{"formula": "cubic Sr₂RhPaO₆", "sg": "Fm3̄m", "xc": "r²SCAN", "per-atom electron population of the occupied Rh(4d) states": 7.2, "occupied Rh 4d band centre relative to the VBM [eV]": -2.44, "per-atom electron population of the occupied Pa(6d) states": 1.9, "occupied Pa 6d band centre relative to the VBM [eV]": -4.78, "per-atom electron population of the occupied Pa(5f) states": 1.7, "occupied Pa 5f band centre relative to the VBM [eV]": -3.44}
{"formula": "trigonal CaTaAsO₆", "sg": "P3̄1c", "xc": "r²SCAN", "per-atom electron population of the occupied O(2p) states": 5.0, "occupied O 2p band centre relative to the VBM [eV]": -2.06}
{"formula": "KNa3Tl2I6", "sg": "C2/m", "xc": "r2SCAN+rVV10", "per-atom electron population of the occupied K(3p) states": 6.0, "occupied K 3p band centre relative to the VBM [eV]": -13.15, "per-atom electron population of the occupied Tl(6s) states": 2.0, "occupied Tl 6s band centre relative to the VBM [eV]": -4.03, "per-atom electron population of the occupied Tl(6p) states": 1.0, "per-atom electron population of the occupied I(5p) states": 5.5}
{"formula": "monoclinic TaSbO₄", "sg": "Pc", "xc": "r²SCAN", "E_form [eV atom⁻¹]": -2.33}